Simulation summary

- BaEr4Si5O17 (P2_1/m): DFT-r2SCAN elastic constant (C46) 19.1 GPa
- Ba3In2MoO9 (Immm): DFT-r2SCAN elastic constant (C44) 75.8 GPa, elastic constant (C55) 77.3 GPa, elastic constant (C66) 72.1 GPa
- Y12Cu6Ga (Im-3): DFT-r2SCAN elastic constant (C11) 93.0 GPa, elastic constant (C12) 41.1 GPa, elastic constant (C44) 31.2 GPa
- VSb(SeO3)4 (P2_1/c): DFT-r2SCAN elastic constant (C11) 62.5 GPa, elastic constant (C12) 33.1 GPa, elastic constant (C13) 32.9 GPa, elastic constant (C22) 64.8 GPa, elastic constant (C23) 33.2 GPa, elastic constant (C33) 63.9 GPa
- La4AsP2N (Cmcm): r2SCAN+rVV10 elastic constant (C44) 18.7 GPa, elastic constant (C55) 38.6 GPa, elastic constant (C66) 44.8 GPa
- La5YS6 (C2/m): DFT-r2SCAN elastic constant (C44) 67.8 GPa, elastic constant (C55) 66.9 GPa, elastic constant (C66) 45.9 GPa, elastic constant (C15) -30.6 GPa, elastic constant (C25) 30.9 GPa, elastic constant (C35) 0.2 GPa
- La2Co (C2/m): r2SCAN+rVV10 (remark: elastically unstable) elastic constant (C46) -4.9 GPa
- HfPSe (Immm): DFT-r2SCAN elastic constant (C44) 75.6 GPa, elastic constant (C55) 90.3 GPa, elastic constant (C66) 63.4 GPa
- YAlCO (P6_3mc): DFT-r2SCAN elastic constant (C11) 303 GPa, elastic constant (C12) 79.8 GPa, elastic constant (C13) 104 GPa, elastic constant (C33) 285 GPa, elastic constant (C44) 114 GPa
- AgCu2TaSe4 (P-42m): r2SCAN+rVV10 elastic constant (C11) 75.8 GPa, elastic constant (C12) 17.4 GPa, elastic constant (C13) 14.7 GPa, elastic constant (C33) 65.0 GPa, elastic constant (C44) 11.1 GPa, elastic constant (C66) 20.4 GPa
- Tl2Ag3(PO4)3 (C2/c): DFT-r2SCAN elastic constant (C46) -1.0 GPa
- La5Ni2Zn (I4/mcm): DFT-r2SCAN elastic constant (C11) 47.5 GPa, elastic constant (C12) 46.0 GPa, elastic constant (C13) 30.1 GPa, elastic constant (C33) 55.0 GPa, elastic constant (C44) 10.7 GPa, elastic constant (C66) 9.0 GPa